Calculated properties

At the r2SCAN+rVV10 level, an unsupported (101) nanosheet comprising 8 cationic layers of orthorhombic Pca21-Hf0.5Zr0.5O2 (slab with 3 additional O per side in a 37 Å² cell forming surface peroxide, c as the polar axis, Hf planes alternating with Zr planes) (remark: not checked against measurements) shows a mean bond length in cation layer 7 (counted from the polarization's positive face) of 2.120 Å and a mean bond length in cation layer 8 (counted from the polarization's positive face) of 2.146 Å.